Simulation summary

VNb2N3 in P-62m by DFT-PBE -> heat of formation -1.09 eV per atom
Os<sub>2</sub>InZn<sub>4</sub>Ga in R-3m by PET-MAD-S 1.6 (machine-learned potential) -> heat of formation 0.34 eV per atom
LaScO<sub>3</sub> in P3m1 by SCAN -> heat of formation -3.70 eV per atom
RbZnScN<sub>2</sub> in P-4m2 by MACE-MPA-0 (machine-learned potential) -> heat of formation -0.61 eV per atom
zinc-blende GaAs in F-43m by DFT-PBEsol -> heat of formation -0.32 eV per atom; vs experimental value: formation enthalpy -71 kJ/mol, or -0.368 eV/atom (298 K)
Li<sub>2</sub>AuBi in F-43m by DFT-r2SCAN -> heat of formation -0.47 eV per atom
Cs2Zn3N2Se in P6/mmm by DFT-PBE -> heat of formation -0.17 eV per atom
MnFe<sub>2</sub>Co<sub>3</sub> in Pmmm by DFT-r2SCAN (remark: doubtful: it includes the strain energy of another functional's geometry) -> heat of formation 0.17 eV per atom
K<sub>3</sub>NaTe<sub>2</sub>O<sub>8</sub> in P-3m1 by LAK -> heat of formation -1.62 eV per atom
MgCuO2 in Cm by MACE-MPA-0 (machine-learned potential) -> heat of formation -1.63 eV per atom
Cd<sub>3</sub>In<sub>2</sub>SiO<sub>8</sub> in Cm by WC (remark: doubtful: it includes the strain energy of another functional's geometry) -> heat of formation -1.40 eV per atom
AgCu2Ti in F-43m by DFT-r2SCAN (remark: doubtful: it includes the strain energy of another functional's geometry) -> heat of formation 0.10 eV per atom
NaAgF2 in P3m1 by DFT-r2SCAN -> heat of formation -2.07 eV per atom
NiCo<sub>2</sub>S<sub>4</sub> in Fd-3m by PET-OMat-S (machine-learned potential) -> heat of formation -0.47 eV per atom
Na<sub>2</sub>ScTe<sub>2</sub>F in Cmmm by WC -> heat of formation -1.57 eV per atom
WReO<sub>6</sub> in P4/mmm, initially P4/mmm by DFT-r2SCAN (remark: doubtful: it includes the strain energy of another functional's geometry) -> heat of formation -2.02 eV per atom